Simulation summary

| Crystal | Space group | System | Theory | Remark | Result |
|---|---|---|---|---|---|
| zincblende ZnS(110) surface with one H2S adsorbed per surface Zn atom and 1/3 of the molecules dissociated to SH + H | - | band of the Mo-Cl stretch of Cl bonded to Mo (mixed with the skeletal bend at Mo bonded to Cl, two O and S; one mode per cell) at the reacting site after the step S-H* + MoO2Cl2 → S-MoO2Cl* + HCl, 1.2 nm² cell | rev-vdW-DF2 | the product may have lower forms | vibrational frequency in the harmonic approximation 413 cm⁻¹ |
| wurtzite AlN | P63mc | Al on N's site, net spin 2 μB at charge 0 and 1 μB at charge -1 | DD-r2SCAN + one-dimensional multiphonon theory with HSE06 coupling | from an extrapolated curve; depends on where the coupling is taken; such values missed their lab check badly, and real capture can be far faster | direct multiphonon-emission cross section for conduction-band electron capture at room temperature, q = 0 1e-21 cm² |
| H-terminated Si0.5Ge0.5(100)-(2×1), one H per dimer atom, with Cl replacing H at 6.5 nm⁻² | - | recoil ejection of SiCl from the surface, kick along the outward normal to the group SiCl as a whole, which has 3 Si-Ge bonds to the surface and whose Si lies 2.03 Å below the highest atom, 1.22 nm² cell at 0 K, one trajectory after a recoil of 7.543 eV | r2SCAN molecular dynamics | - | outward z-displacement of SiCl at time 129.03 fs 3.53 Å; outward z-displacement of SiCl at time 159.54 fs 4.02 Å; outward z-displacement of SiCl at time 194.42 fs 4.52 Å |
| low-cristobalite SiO2(101) (single-silanol coverage: 4.9 nm⁻²) | - | band of the torsion of OH bonded to Si (one mode per cell) at the reacting site before the step O-HfCl3* + tBuOH → O-HfCl2(OtBu)* + HCl (earlier: HfCl4 binds at O-H and loses Cl as HCl), 1.6 nm² cell | DFT-PBEsol | such values missed their lab check in r2SCAN+rVV10 | vibrational frequency in the harmonic approximation 529 cm⁻¹ |